Calculated properties

r²SCAN+U gives copper orthoborate (Cu3(BO3)2) (C2/m) a formation enthalpy of -1.59 eV atom⁻¹.

r²SCAN+rVV10 gives BiMnRhSe4 (Pnma) a formation enthalpy of -0.52 eV atom⁻¹.

r²SCAN gives Sr5As2S2 (C2/m) a formation enthalpy of -1.72 eV atom⁻¹.

r²SCAN gives WNi3Cu2 (C2/m) a formation enthalpy of -0.03 eV atom⁻¹.

r²SCAN gives Ti3NbFe6Sb4 (Cmm2) a D_calc of 8.03 g/cc, an energy relative to competing phases of 131 meV per atom, an E_coh of 4.36 eV atom⁻¹ and a density of states at the Fermi energy of 0.35 per eV per atom.

r²SCAN+U gives SrY2NiO5 (P4/mbm) a total magnetic moment per atom of 0.00 μB/atom.

B3LYP gives Rb5GeO3(NH)(NH2) (P-1) a formation enthalpy of -0.96 eV atom⁻¹.

r²SCAN gives HfTa4C4As (P63/mmc) a D_calc of 13.57 g/cc, an energy relative to competing phases of 14 meV per atom, an E_coh of 7.92 eV atom⁻¹ and a density of states at the Fermi energy of 0.26 per eV per atom.

r²SCAN gives Gd3In5O12 (P-3m1) a total magnetic moment per atom of 0.00 μB/atom.

r²SCAN gives the (130) surface of Zr3O (Cmmm) a surface energy σ of 1.91 J/m².

r²SCAN predicts that Sc2Ta3Ir5 (P21/m) has a total magnetic moment per atom of 0.02 μB/atom.

r²SCAN+rVV10 predicts that a (20-3) slab of SbAs3Te6 (P21/m) has a surface energy σ of 0.23 J/m².

r²SCAN+rVV10 predicts that the (102) surface of CuMgCdInSe4 (I-4) has a surface energy σ of 0.56 J/m².

r²SCAN+rVV10 predicts that a (001) slab of Ba2OTe (P4/nmm) has a surface energy σ of 0.30 J/m².

r²SCAN+rVV10 gives NiSe4 (P2/m) an atomic volume of 22.0 Å³/atom.

r²SCAN+rVV10 predicts that MgGe2Bi2 (Pm) has an atomic volume of 27.8 Å³/atom.

r²SCAN+rVV10 gives SrMn2P2 (P-3m1) a site magnetic moment (max.) of 3.85 Bohr magnetons, a magnetization of 0.00 T and a ferromagnetic stabilization energy relative to the lowest competing magnetic order of -387.5 meV per magnetic atom.

r²SCAN gives W5Si2 (Cmmm) a total magnetic moment per atom of 0.00 μB/atom.

r²SCAN gives CoRu4Rh3 (P-6m2) a G of 142 GPa and an E of 367 GPa.

r²SCAN gives LiPbNdIrO6 (Pc) (remark: 4f moments left out) a site magnetic moment (max.) of 0.95 Bohr magnetons, a magnetization of 0.00 T and a ferromagnetic stabilization energy relative to the lowest competing magnetic order of -97 meV per magnetic atom.

r²SCAN+U gives TiRuO4 (P21/c) a site magnetic moment (max.) of 1.14 Bohr magnetons, a magnetization of 0.00 T and a ferromagnetic stabilization energy relative to the lowest competing magnetic order of -104 meV per magnetic atom.

r²SCAN+U gives AgMo2O2(PO4)(P2O7) (P21/c) (remark: not an altermagnet, but too close in energy to one to be ranked) a spin polarisation of the current along its most favourable direction of 0.00 %, a max. AM spin splitting of 0.00 eV and an average altermagnetic spin splitting of 0.000 eV.

r²SCAN+rVV10 predicts that WBi3 (P3m1) has an atomic volume of 30.6 Å³/atom.

r²SCAN+U+rVV10 predicts that CoSnNbO6 (P21) has a D_calc of 6.38 g/cc and an energy relative to competing phases of 33 meV per atom.